Computed values

According to PBEsol+D3(BJ), the MgCd$_{4}$Se$_{2}$Te$_{3}$(010) surface (No. 8) (8.9 Å thick film) (remark: doubtful: it includes the strain energy of another functional's geometry) has a γ$_{surf}$ of 0.55 J/m².
At the WC level, the (100) surface of Nb6NiCu (I4/mmm) (6.9 Å film) (remark: doubtful: it includes the strain energy of another functional's geometry) shows a γ$_{surf}$ of 2.47 J/m².
At the PET-OMat-S (machine-learned potential) level, the PdNi$_{2}$(10$\bar{1}$0) surface (No. 164) (6.7 Å thick film) shows a γ$_{surf}$ of 1.72 J/m².
At the HSE level, the Tl$_{2}$HgBr$_{4}$(001) surface (No. 12) (7.7 Å thick film) shows a γ$_{surf}$ of 0.03 J/m².
At the r2SCAN+D3(BJ) level, the Ti$_{2}$WCu$_{4}$Al(010) surface (No. 11) (8.4 Å thick film) (remark: doubtful: it includes the strain energy of another functional's geometry) shows a γ$_{surf}$ of 2.56 J/m².
According to LDA (VWN), the Nb$_{5}$Mo(010) surface (No. 65) (6.8 Å thick film) (remark: doubtful: it includes the strain energy of another functional's geometry) has a γ$_{surf}$ of 2.56 J/m².
According to r²SCAN, the (100) surface of Ni8P (I4/mmm) (10.9 Å film) (remark: doubtful) has a γ$_{surf}$ of 2.39 J/m².
At the SCAN+rVV10 level, the Sc$_{4}$N$_{2}$Se$_{3}$(010) surface (No. 12) (7.3 Å thick film) (remark: doubtful: it includes the strain energy of another functional's geometry) shows a γ$_{surf}$ of 1.25 J/m².
At the HSE level, the Ti$_{2}$AgAl$_{3}$(11$\bar{2}$0) surface (No. 156) (4.4 Å thick film) (remark: doubtful: it includes the strain energy of another functional's geometry) shows a γ$_{surf}$ of 1.45 J/m².
According to PET-OMat-S (machine-learned potential), the FeCo$_{5}$Ga$_{4}$(110) surface (No. 123) (4.0 Å thick film) has a γ$_{surf}$ of 1.56 J/m².
At the r²SCAN level, the Ni$_{7}$In$_{3}$(100) surface (No. 12) (13.0 Å thick film) shows a γ$_{surf}$ of 1.49 J/m².
According to GGA-PBEsol, the BaLaNi$_{2}$As$_{2}$(11$\bar{2}$0) surface (No. 164) (6.2 Å thick film) has a γ$_{surf}$ of 1.17 J/m².
At the r²SCAN level, the GaBN$_{2}$(11$\bar{2}$0) surface (No. 156) (5.7 Å thick film) shows a γ$_{surf}$ of 0.18 J/m².
According to r²SCAN, the UCoAl(10$\bar{1}$0) surface (No. 189) (22.3 Å thick film) (remark: doubtful: it includes the strain energy of another functional's geometry) has a γ$_{surf}$ of 1.81 J/m².
At the MACE-MPA-0 (machine-learned potential) level, the NbCuTe$_{2}$(001) surface (No. 11) (6.9 Å thick film) shows a γ$_{surf}$ of 0.45 J/m².
At the r2SCAN+SOC level, the PtPd$_{5}$GeSi$_{2}$(010) surface (No. 38) (5.6 Å thick film) (remark: doubtful: it includes the strain energy of another functional's geometry) shows a γ$_{surf}$ of 1.57 J/m².